formula; system; method; remark; isotropic ¹¹⁵In HFCC [MHz]; ¹¹⁵In HFCC (smallest-magnitude principal component) [MHz]; intermediate-magnitude principal value of the ¹¹⁵In hyperfine tensor [MHz]; ¹¹⁵In hyperfine coupling tensor principal component (largest in magnitude) [MHz]
amorphous InGaZnO4 (cooled at 3 K/ps); "In atom (neighbours O at 2.09, 2.11, 2.13, 2.18 and 2.23 Å; nearest metal Zn at 2.97 Å; 2.16 Å from the defect) at an O vacancy holding one H (charge 0; as H on metal; the missing O was bonded to 3 In; nearest metals In at 2.1 Å, In at 2.1 Å, In at 2.2 Å, Zn at 2.9 Å and Ga at 3.5 Å)"; r2SCAN; "not checked against measurements; a learned potential made the glass; it may ionize in a larger cell; this method's Ga and In couplings were 30 to 70% too small in two measured radicals; the isotropic part lacks core polarization; this form is never the stable one in HSE06"; 947; 913; 916; 1013